Calculated properties

| crystal | symmetry | functional | atomic volume [Å3/atom] |
|---|---|---|---|
| cubic HfCr2 | Fd-3m | r²SCAN | 16 |